According to r2SCAN+rVV10, tetragonal K2Y4Sn2S11 (P4/ncc, tetragonal) has a shear modulus G of 21 GPa and a Young's modulus of 54 GPa.